Simulation summary

Calculations on orthorhombic In<sub>3</sub>Sr<sub>4</sub>Ge in #38 with r²SCAN yield a shear modulus μ of 22 GPa and an elastic modulus of 55 GPa. Calculations on orthorhombic Al<sub>2</sub>MgS<sub>4</sub> in #62 with r²SCAN yield a shear modulus μ of 39 GPa and an elastic modulus of 98 GPa. Calculations on monoclinic ordered SnSe<sub>0.5</sub>S<sub>0.5</sub> in #11 with r²SCAN yield a shear modulus μ of 14 GPa and an elastic modulus of 36 GPa. With r²SCAN, we obtain for A15 SnMo<sub>3</sub> a shear modulus μ of 112 GPa and an elastic modulus of 288 GPa.